Task: estimate the PBE0 result for SrAgAuSiTe3Se in P1, #1 (remark: doubtful: it includes the strain energy of another functional's geometry).
Answer: ΔE_mix vs. P1 SrAg2SiTe3Se and P1 SrAu2SiTe3Se -0.543 meV atom⁻¹